Simulation summary

ZrNb2SiC4 (space group P3m1)
functional: MS2
computed band gap: 0.0 eV

PbTi3O7 (space group P21/m), +3% uniaxial strain along [010]
functional: B1WC
computed band gap: 3.3 eV

delafossite YCuO2 (space group R-3m), -1.2% biaxial strain in the (10-10) plane
functional: QSGW
computed band gap: 5.2 eV
experiment: unstrained YCuO2 (phase not stated): optical gap 3.5 eV

Co3Al2 (space group R-3m, No. 166), -1.6% uniaxial strain along [0001]
functional: DFT (PBEsol)
computed band gap: 0.0 eV

Sr2HfPbO6 (space group R3)
functional: GW (G₀W₀@r2SCAN)
computed band gap: 4.0 eV

CsRb2ReO4 (space group I-4, No. 82), -3.6% uniaxial strain along [110]
functional: r2SCANh
computed band gap: 3.1 eV

zinc metasilicate (ZnSiO3) (space group R-3c, No. 167)
functional: HSE06 hybrid DFT
computed band gap: 5.8 eV

AuPd5 (space group C2/m, No. 12), at 16 GPa
functional: HSE06 hybrid DFT
computed band gap: 0.0 eV

Ba3SrNb2O9 (space group P63/mmc, No. 194), +2% biaxial strain in the (0001) plane
functional: DFT (PBEsol)
computed band gap: 3.4 eV

NiIrPt (space group Imma, No. 74), at 4.5 GPa
functional: DFT (PBEsol)
computed band gap: 0.0 eV

Al5GaN5As (space group P1, No. 1), +2.4% biaxial strain in the (001) plane
functional: PBEsol+D3
computed band gap: 0.6 eV

Sn3CGe2 (space group P-4m2, No. 115)
functional: r2SCAN-L
computed band gap: 0.0 eV

BF2 (space group P21/c, No. 14), at 2 GPa
functional: DFT-LDA
computed band gap: 4.6 eV

Mg2LaTaO6 (space group R-3, No. 148)
functional: AM05
computed band gap: 4.2 eV

Cu2Ga4S6IBr (space group P1), at 6 GPa
functional: MN15
computed band gap: 4.3 eV

SiCl2F3I (space group Cmce, No. 64)
functional: rVV10
computed band gap: 1.9 eV